DFT results

Task: estimate the r²SCAN result for the Au interstitial (Au(i)) in alpha-Al2O3 (remark: this charge state isn't settled).
Answer: d_min(Au–O), q = -3 2.23 Å

Q: What does DD-RSH-CAM give for a substitutional Au impurity at the Ga site (Au(Ga)) in β-Ga2O3 (C2/m, #12) (4i site, CN = 6 (O), mean d = 2.00 Å)?
A: The d_min(Au–O), q = +2 is 1.95 Å, the gold displacement from the lattice site in the +2 charge state is 0.07 Å, the d_min(Au–O), q = +1 is 1.97 Å, the gold displacement from the lattice site in the +1 charge state is 0.06 Å, the d_min(Au–O), q = 0 is 1.97 Å and the gold displacement from the lattice site in the 0 charge state is 0.06 Å.

Task: estimate the HSE06 result for a substitutional Au impurity at the Hf site (Au(Hf)) in hafnium oxide (HfO2) (Pca21, #29).
Answer: d_min(Au–O), q = -2 2.07 Å, gold displacement from the lattice site in the -2 charge state 0.26 Å, d_min(Au–O), q = -3 2.07 Å and gold displacement from the lattice site in the -3 charge state 1.02 Å

Q: What does HSE06 give for the Au interstitial (Au(i)) in zinc indium gallium oxide (ZnInGaO4) (R3m, #160) (remark: this charge state isn't settled)?
A: The d_min(Au–O), q = +1 is 1.96 Å.

Task: estimate the HSE06 result for the Au interstitial (Au(i)) in bixbyite In2O3 (Ia-3, #206).
Answer: d_min(Au–O), q = +4 2.01 Å, d_min(Au–O), q = +3 2.02 Å, d_min(Au–O), q = +2 2.01 Å and d_min(Au–O), q = +1 2.01 Å

Task: estimate the HSE06 result for Au on Ti's site in rutile TiO2 (P42/mnm).
Answer: d_min(Au–O), q = -3 2.16 Å and gold displacement from the lattice site in the -3 charge state 0.01 Å

Task: estimate the DD-RSH-CAM result for a substitutional Au impurity at the Sn site (Au(Sn)) in zinc tin oxide (Zn2SnO4) (P4122, #91) (remark: this charge state isn't settled).
Answer: d_min(Au–O), q = +1 1.96 Å, gold displacement from the lattice site in the +1 charge state 0.06 Å, d_min(Au–O), q = 0 1.99 Å, gold displacement from the lattice site in the 0 charge state 0.03 Å, d_min(Au–O), q = -1 1.99 Å and gold displacement from the lattice site in the -1 charge state 0.01 Å

Task: estimate the DD-RSH-CAM result for interstitial Au in Cu2O (Pn-3m) (remark: this charge state isn't settled).
Answer: d_min(Au–O), q = +1 2.39 Å